First-principles data

- orthorhombic ordered Mg₀.₂₅Cd₀.₇₅S (No. 31): r2SCAN+rVV10 shear modulus G 17 GPa, Young's modulus 46 GPa
- rhombohedral NiBa (No. 166), (0001) face: r2SCAN+rVV10 work function φ 2.78 eV
- tetragonal Cu₄TlS₃ (No. 123), (001) face: r2SCAN meta-GGA E_surf 0.21 J m⁻²
- CaGe2 (P63mc): r2SCAN meta-GGA incompressibility 57 GPa
- monoclinic Al₁₂Ta₃₆SiC₁₁ (No. 10), no spin: r2SCAN meta-GGA mass per unit volume 12.93 g/cm^3, atomisation energy per atom 7.43 eV/atom, D(E_F) 0.361 per eV per atom
- Nowotny–Juza ZnLiP: NEVPT2 Co²⁺ ⁴T_1(F) absorption band energy 0.831 eV, ⁴T1(P) crystal-field transition energy of divalent cobalt 2.30 eV
- tetragonal Pd₇W (No. 139): DFT (PBEsol) mass per unit volume 13.22 g/cm^3, formation energy with respect to competing phases 44 meV/atom, D(E_F) 0.77 per eV per atom
- trigonal MoW₂V₃ (No. 164): r2SCAN meta-GGA net magnetic moment μ 0.00 μ_B/atom
- orthorhombic ZnHf₃O (No. 63), (010) face: r2SCAN meta-GGA work function φ 3.61 eV
- hexagonal ZrO (P-62m): r2SCAN meta-GGA mass per unit volume 6.92 g/cm^3, formation energy with respect to competing phases -42 meV/atom, atomisation energy per atom 7.17 eV/atom, D(E_F) 0.02 per eV per atom
- HfNi3Ge2 (C2/m), no spin: r2SCAN meta-GGA ΔE_f -0.49 eV/atom
- trigonal BaBAsO₅ (No. 152): r2SCAN+rVV10 incompressibility 89 GPa
- Pr24Mg7Mo (P4/mmm): r2SCAN meta-GGA mass per unit volume 5.87 g/cm^3, formation energy with respect to competing phases 96 meV/atom, D(E_F) 1.10 per eV per atom
- Sr2MnSi2O7 (P-421m): r2SCAN meta-GGA shear modulus G 38 GPa, Young's modulus 101 GPa
- cubic ScSr₂₆O₂₇ (No. 225): r2SCAN meta-GGA ΔE_f -2.97 eV/atom
- Ba2CuHgO4 (P4/mmm): r2SCAN meta-GGA incompressibility 72 GPa [observed: Ba2CuHgO4 (Hg-1201, P4/mmm): bulk modulus = 69.4 GPa (optimally doped)]
- Mn2Pt5Ge (Pbam), (201) surface: r2SCAN meta-GGA work function φ 5.02 eV
- rhombohedral In₇Te₁₀ (No. 155), Clᵢ: r2SCAN+rVV10, against HSE06's band edges donor transition level below the conduction band minimum 0.81 eV, acceptor ionization energy ΔE_A from the valence band edge 0.91 eV, deepest defect level measured from the nearest band edge 0.81 eV
- pyrophanite (TiMnO₃), (10-17) face: r2SCAN meta-GGA E_surf 0.94 J m⁻²
- rhombohedral Ti₃N (No. 167), dilute limit of Bi doping: r2SCAN meta-GGA Bi solution enthalpy 2.57 eV, solution energy of Bi at the solubility limit 3.32 eV, volume change per Bi solute atom 7.3 Å^3
- orthorhombic NiScSi (No. 62): r2SCAN meta-GGA incompressibility 142 GPa
- monoclinic LuSb₁₅Br₄₈ (No. 8): HSE06+D3 ΔE_f -0.69 eV/atom
- cubic MgY₂Te₄ (No. 227): r2SCAN+rVV10 mass per unit volume 4.86 g/cm^3, formation energy with respect to competing phases 12 meV/atom, atomisation energy per atom 4.42 eV/atom
- cubic WYSrNaO₆ (No. 216): r2SCAN meta-GGA ΔE_f -2.90 eV/atom
- hexagonal Al₃Zr₅C (No. 193): DFT (PBEsol) V/N 18.2 Å^3/atom
- tetragonal GdSi₂, (105) face: r2SCAN meta-GGA work function φ 3.85 eV
- orthorhombic Hf₅Sc₅Ge₆ (No. 38): r2SCAN meta-GGA ΔE_f -0.80 eV/atom
- orthorhombic VAl₂O₅ (No. 63), (100) face: r2SCAN+U+rVV10 E_surf 1.41 J m⁻²
- orthorhombic BiCdNa (No. 62): r2SCAN+rVV10, from the elastic constants polycrystalline longitudinal sound velocity 2.69 km s⁻¹, polycrystalline shear wave velocity v_s 1.38 km s⁻¹, Debye characteristic temperature from elastic data 150 K
- orthorhombic VPbKO₄ (No. 62), (001) face: DFT (PBEsol) E_surf 0.30 J m⁻²
- hexagonal Ni₂SrGe (No. 194): r2SCAN meta-GGA V/N 19.0 Å^3/atom
- rhombohedral MoBi₁₆Y₁₅O₄₈ (No. 146): r2SCAN meta-GGA (remark: the magnetic order is undecided) net magnetic moment μ 0.04 μ_B/atom